Formula & Space group & System & Functional & Remark & Result \\
\hline
Sn2CSi5 & Cmm2, no. 35 & neutral Si monovacancy (V_Si) (site 2 of 3), 32-atom supercell, elemental reference states & PET-OMAD-S (machine-learned potential) & - & defect formation enthalpy ΔHf 0.91 eV \\
VTiS4 & P2/m, no. 10 & - & LDA & doubtful: it includes the strain energy of another functional's geometry & ΔHf -1.32 eV atom⁻¹ \\
BiScSb2Te6 & Pm, no. 6 & - & PET-OMAD-S+D3(BJ) (machine-learned potential) & - & GH 23.21 GPa; VRH-averaged elastic modulus E 59.13 GPa; polycrystalline Poisson's ratio ν (Hill average) 0.274 \\
CuTa & R-3m, no. 166 & (11-20) facet, 5.5 Å thick film & MACE-MPA-0 (machine-learned potential) & - & surface formation energy 1.84 J/m^2 \\